platinum replacing one silicon atom 0.5 Å beneath the C54-phase TiSi2(131) surface terminated by silicon and titanium, c > b > a cell setting by RPBE on rescaled rev-vdW-DF2 geometries (remark: the same calculation in rev-vdW-DF2 missed its lab check on pure metals) → energy to replace one silicon atom with platinum using the elemental solids as reservoirs -0.59 eV, impurity segregation energy, E(this site) − E(same site type 4.6 Å deep) -1.27 eV
one silver atom replacing a host atom in the outermost atomic plane of the stepped (10-15) face of ruthenium by r²SCAN+rVV10 on rescaled rev-vdW-DF2 geometries (remark: the same calculation in rev-vdW-DF2 missed its lab check on pure metals) → energy to replace one ruthenium atom with silver using the elemental solids as reservoirs -0.29 eV, impurity segregation energy, E(this site) − E(same site type 3.9 Å deep) -2.04 eV